Computed values

r2SCAN gives orthorhombic Sc3NiRu2 in Cmmm a lightness in the CIE L*a*b* color space of 71, an a* value of -1, a yellowness (b*) of 4 and a CIELAB chroma C* of 4.